Calculated properties

GaN:Ca,Hf (12.5 and 12.5 cat%, respectively), layered hexagonal structure with the layers fixed flat, stress-free, one quasi-random Ga36Ca6Hf6N48 cell by r2SCAN+rVV10 (remark: not checked against measurements) → a-axis lattice parameter 3.445 angstrom, c-axis length 4.678 angstrom